Within HSE, the O_{F} defect in Sr5Pb3F (Fmmm) (sublattice concentration 1/4) is found to have an energy of substitution of 1.3 eV. The Na_{In} defect in φ-AgIn2 (I4/mcm) (sublattice concentration 1/16) was studied in r²SCAN, where its energy of substitution equals -0.4 eV. Within r²SCAN, the Mn_{Ge} defect in Cu2ZnGeTe4 (I-42m) (sublattice concentration 1/4) is found to have an energy of substitution of -0.6 eV. The Sn_{Zr} defect in ScHfZr2N (P2/m) (sublattice concentration 1/12) was studied in HSE, where its energy of substitution equals 1.0 eV. Within MACE-MPA-0 (machine-learned potential), Ni substituting for Zn (site 2 of 3) in Y6Zn5Sn (C2/m) (1 in 10) is found to have an energy of substitution of 0.1 eV. The Sn_{In} defect (site 3 of 3) in ordered In0.75Ga0.25As (P-4m2) (sublattice concentration 1/12) was studied in MACE-MPA-0 (machine-learned potential), where its energy of substitution equals 0.8 eV. Within r²SCAN, the Cd_{Mg} defect in SrMgIn2Al (I-4m2) (sublattice concentration 1/5) is found to have an energy of substitution of 0.1 eV. Within LDA, the P_{Se} defect (next to 4 Zn) in CdZn7S6Se2 (P1) (sublattice concentration 1/4) (remark: doubtful: it includes the strain energy of another functional's geometry) is found to have an energy of substitution of 1.8 eV.